K2LiYI6 (space group Fm-3m) by PBEsol -> volume 40.1 Å3/atom